First-principles data

- BaLaAl2O6 (Fm-3m), neutral missing La atom (v_La), 40-atom host supercell: PBEsol electronic DOS in a window of about ±0.4 eV centered on the Fermi energy 0.746 states/eV per atom
- Sr2NiGe (R3m), Si incorporated on the Ge sublattice (Si_Ge), 1 of 7 replaced: BLYP electronic DOS in a window of about ±0.4 eV centered on the Fermi energy 0.790 states/eV per atom
- Rh3Pb2S2 (R-3m), Sb substituting for Pb (6-fold site), 1 in 8: SCAN (remark: doubtful: the average over energy may be far from the value at the Fermi level itself, and can even change the other way) electronic DOS in a window of about ±0.4 eV centered on the Fermi energy 0.516 states/eV per atom
- Sc2Zr6SO (Fm-3m): PBEsol bulk elastic modulus 117 GPa
- Tl2MnSnCl6(11-20) (R-3), 11.1 Å thick layer: HISS (remark: not the ground state) largest local spin magnetic moment μ_spin 4.566 μ_B
- Sn2Pb3HgSe6 (C2/m): PBEsol formation enthalpy -0.4 eV atom⁻¹
- Ba2IrAuGe (P4/nmm), (110) surface, 8.7 Å film: LDA (remark: doubtful: it includes the strain energy of another functional's geometry) specific surface energy 0.9 J/m²
- ordered Cd0.25Hg0.75S0.5Te0.5 (Amm2): Stillinger-Weber (force field) VRH shear modulus G 18.72 GPa, E_VRH 49.97 GPa, polycrystalline Poisson's ratio ν (Hill average) 0.335, longitudinal wave speed cL in a polycrystal 3.198 km/s, transverse elastic wave velocity in the polycrystal 1.593 km/s, Debye characteristic temperature from elastic data 173.0 K
- CaRuO4 (I41), neutral missing Ca atom (v_Ca), 24-atom host supercell: r2SCAN average outward displacement of the defect's nearest neighbors 0.080 Å, largest atomic shift in the host crystal 0.133 Å
- Sb2S3 (P-1): rVV10 calculated maximum bandgap in the neighbourhood of the Fermi energy 1.598 eV, calculated HOMO-LUMO gap 1.598 eV; vs expt.: Sb2S3 (orthorhombic, Pnma): band gap = 1.7 eV (300 K)
- ordered HfS0.25Se1.5Te0.25 (P3m1), neutral missing Hf atom (v_Hf) (site 2 of 4), 36-atom host supercell: optB88-vdW electronic DOS in a window of about ±0.4 eV centered on the Fermi energy 0.265 states/eV per atom
- MgC2 (P42/mnm), Be incorporated on the Mg sublattice (Be_Mg), 12.5% Be doping: HSE06 (remark: doubtful: the cell's symmetry or starting geometry may have kept it from a lower structure) calculated maximum bandgap in the neighbourhood of the Fermi energy 3.771 eV, calculated HOMO-LUMO gap 3.771 eV
- SnSiGe2 (Pmc21), neutral Ge-on-Si antisite, 32-atom cell: r2SCAN average outward displacement of the defect's nearest neighbors 0.047 Å, largest atomic shift in the host crystal 0.048 Å
- Pt2Sn3 (P63/mmc), Al incorporated on the Sn sublattice (Al_Sn) (10-fold site), 16.7% Al doping: r2SCAN electronic DOS in a window of about ±0.4 eV centered on the Fermi energy 0.279 states/eV per atom
- xifengite (Fe5Si3), Pt incorporated on the Fe sublattice (Pt_Fe) (15-fold site), 1 of 20 replaced: r2SCAN energy of substitution -0.9 eV
- Ca2Bi3 (C2/m): PBEsol bulk elastic modulus 42 GPa
- Au4Si(001) (C2221), 3.9 Å thick layer: HSE06 (remark: doubtful) work function Φ 4.7 eV
- AgCd2GaS4 (Pmn21), Ge substituting for S (site 1 of 3), 1 in 16: HSE06 (remark: doubtful) calculated maximum bandgap in the neighbourhood of the Fermi energy 1.183 eV; vs expt.: undoped AgCd2GaS4 (orthorhombic, Pmn21): optical gap = 2.15 eV (300 K)
- ZrTe (P-6m2), Sr incorporated on the Zr sublattice (Sr_Zr), 1 of 18 replaced: HSE06 energy of substitution 0.8 eV
- Nb4AgAu11 (Cm), dopants on mutually distant sites: r2SCAN minimum distance between the two silver atoms 5.015 Å
- CaPt3PdB (P6/mmm), neutral Pt-on-Pd antisite, 36-atom cell, from the pure elements: optB88-vdW (remark: doubtful: it includes the strain energy of another functional's geometry) formation energy E_f -0.1 eV
- YCoAl2(001) (Cmcm), 3.5 Å thick layer: HSE06 (remark: doubtful) work function Φ 3.5 eV
- Mg2Pd2Ga3, (001) film, thickness: approx. 12 Å, indexing: ordered cell: HSE12s electronic DOS in a window of about ±0.2 eV centered on the Fermi energy 0.307 states/eV per atom
- InB4Sb5(100) (Imm2), 7.5 Å thick layer: HSE12 calculated energy gap 1.1 eV